Simulation summary

detailed balance with unit sticking on optB88-vdW//rev-vdW-DF2 predicts that atomic Cl adsorbed on Si-terminated hexagonal MoSi2(10-11) (remark: the same calculation in rev-vdW-DF2 missed its lab check on binding energies) has a log10 of the desorption rate constant in s⁻¹ (200 °C) of -23.1, a log10 of the desorption rate constant in s⁻¹ (300 °C) of -16.5 and a log10 of the desorption rate constant in s⁻¹ (400 °C) of -11.9.

detailed balance with unit sticking on optB88-vdW//rev-vdW-DF2 gives BCl3 adsorbed on Mo(110) (remark: the same calculation in rev-vdW-DF2 missed its lab check on binding energies) a log10 of the desorption rate constant in s⁻¹ (200 °C) of -5.2, a log10 of the desorption rate constant in s⁻¹ (300 °C) of -1.5 and a log10 of the desorption rate constant in s⁻¹ (400 °C) of 1.1.

detailed balance with unit sticking on optB88-vdW//rev-vdW-DF2 predicts that AlH(CH3)Cl adsorbed on the Al/Sc-terminated Al3Sc(111) surface (remark: the same calculation in rev-vdW-DF2 missed its lab check on binding energies; some starts fell apart, so it may be short-lived) has a log10 of the desorption rate constant in s⁻¹ (200 °C) of -0.3, a log10 of the desorption rate constant in s⁻¹ (300 °C) of 2.7 and a log10 of the desorption rate constant in s⁻¹ (400 °C) of 4.8.

detailed balance with unit sticking on r²SCAN+rVV10//rev-vdW-DF2 predicts that Ru(Me-amd)2(CO)2 adsorbed on Ru(0001) (Me-amd: N,N'-dimethylacetamidinate) (remark: the same calculation in rev-vdW-DF2 missed its lab check on binding energies) has a log10 of the desorption rate constant in s⁻¹ (200 °C) of -22.0, a log10 of the desorption rate constant in s⁻¹ (300 °C) of -14.0 and a log10 of the desorption rate constant in s⁻¹ (400 °C) of -8.4.

detailed balance with unit sticking on optB88-vdW//rev-vdW-DF2 gives HCHO adspecies on the Al termination of Al3Ti(110) (remark: the same calculation in rev-vdW-DF2 missed its lab check on binding energies) a log10 of the desorption rate constant in s⁻¹ (200 °C) of 0.1, a log10 of the desorption rate constant in s⁻¹ (300 °C) of 3.1 and a log10 of the desorption rate constant in s⁻¹ (400 °C) of 5.1.

detailed balance with unit sticking on optB88-vdW//rev-vdW-DF2 gives C2H2 adsorbed on the Ir(211) surface (remark: the same calculation in rev-vdW-DF2 missed its lab check on binding energies) a log10 of the desorption rate constant in s⁻¹ (200 °C) of -16.2, a log10 of the desorption rate constant in s⁻¹ (300 °C) of -10.4 and a log10 of the desorption rate constant in s⁻¹ (400 °C) of -6.3.

detailed balance with unit sticking on r²SCAN+rVV10//rev-vdW-DF2 predicts that Al(N(CH3)2)2Cp adsorbed on Al-terminated θ-CuAl2(001) (remark: the same calculation in rev-vdW-DF2 missed its lab check on binding energies) has a log10 of the desorption rate constant in s⁻¹ (200 °C) of -8.3, a log10 of the desorption rate constant in s⁻¹ (300 °C) of -3.3 and a log10 of the desorption rate constant in s⁻¹ (400 °C) of 0.2.

detailed balance with unit sticking on rev-vdW-DF2 gives SiCl2I2 adspecies on the Si termination of NbSi2(10-12) (remark: this method missed its lab check on binding energies) a log10 of the desorption rate constant in s⁻¹ (200 °C) of 10.5, a log10 of the desorption rate constant in s⁻¹ (300 °C) of 11.6 and a log10 of the desorption rate constant in s⁻¹ (400 °C) of 12.3.

detailed balance with unit sticking on RPBE//rev-vdW-DF2 gives the HCN adsorbate on an ε-TaN(10-11) slab with N termination (remark: the same calculation in rev-vdW-DF2 missed its lab check on binding energies) a log10 of the desorption rate constant in s⁻¹ (200 °C) of -8.3, a log10 of the desorption rate constant in s⁻¹ (300 °C) of -3.8 and a log10 of the desorption rate constant in s⁻¹ (400 °C) of -0.7.

detailed balance with unit sticking on rev-vdW-DF2 predicts that CoH(PF3)4 adsorbed on the Co(0001) surface (remark: this method missed its lab check on binding energies) has a log10 of the desorption rate constant in s⁻¹ (200 °C) of 12.2, a log10 of the desorption rate constant in s⁻¹ (300 °C) of 13.1 and a log10 of the desorption rate constant in s⁻¹ (400 °C) of 13.7.

detailed balance with unit sticking on optB88-vdW//rev-vdW-DF2 predicts that CH3CH(CH3)CH3 adsorbed on the N/Ti-terminated TiN(100) surface (remark: the same calculation in rev-vdW-DF2 missed its lab check on binding energies) has a log10 of the desorption rate constant in s⁻¹ (200 °C) of 10.1, a log10 of the desorption rate constant in s⁻¹ (300 °C) of 10.9 and a log10 of the desorption rate constant in s⁻¹ (400 °C) of 11.4.

detailed balance with unit sticking on rev-vdW-DF2 gives Al(CH3)2I adsorbed on Cu(111) (remark: this method missed its lab check on binding energies) a log10 of the desorption rate constant in s⁻¹ (200 °C) of 0.1, a log10 of the desorption rate constant in s⁻¹ (300 °C) of 3.0 and a log10 of the desorption rate constant in s⁻¹ (400 °C) of 5.0.

detailed balance with unit sticking on optB88-vdW//rev-vdW-DF2 predicts that CH2CO adsorbed on Si-terminated CoSi2(111) (remark: the same calculation in rev-vdW-DF2 missed its lab check on binding energies) has a log10 of the desorption rate constant in s⁻¹ (200 °C) of 1.6, a log10 of the desorption rate constant in s⁻¹ (300 °C) of 4.5 and a log10 of the desorption rate constant in s⁻¹ (400 °C) of 6.5.

detailed balance with unit sticking on rev-vdW-DF2 gives SiF2 adsorbed on Ni/Si-terminated NiSi(111) (remark: this method missed its lab check on binding energies; some starts fell apart, so it may be short-lived) a log10 of the desorption rate constant in s⁻¹ (200 °C) of -4.4, a log10 of the desorption rate constant in s⁻¹ (300 °C) of -0.7 and a log10 of the desorption rate constant in s⁻¹ (400 °C) of 1.8.

detailed balance with unit sticking on optB88-vdW//rev-vdW-DF2 predicts that RuO3 adspecies on the Al termination of RuAl(100) (remark: the same calculation in rev-vdW-DF2 missed its lab check on binding energies) has a log10 of the desorption rate constant in s⁻¹ (200 °C) of -52.8, a log10 of the desorption rate constant in s⁻¹ (300 °C) of -40.4 and a log10 of the desorption rate constant in s⁻¹ (400 °C) of -31.7.

detailed balance with unit sticking on RPBE//rev-vdW-DF2 gives atomic F surface species on the Si-terminated (10-12) face of TaSi2 (remark: the same calculation in rev-vdW-DF2 missed its lab check on binding energies) a log10 of the desorption rate constant in s⁻¹ (200 °C) of -35.1, a log10 of the desorption rate constant in s⁻¹ (300 °C) of -26.4 and a log10 of the desorption rate constant in s⁻¹ (400 °C) of -20.4.